DFT results

r2SCAN gives O vacancy with 2 added H atoms near the amorphous Al2O3/amorphous In3GaZn2O8 interface (0.4 Å into the amorphous Al2O3 from interface 2) (remark: one site in one model; a nearby site is lower; a lower state of another sort isn't counted; includes a wider rearrangement of the stack; a lower structure may be missing; not checked against measurements) a binding energy (positive if bound) relative to 2 separate atoms of interstitial H 5.8 Å into the amorphous Al2O3, Fermi level at the CBM of amorphous In3GaZn2O8 of -0.48 eV.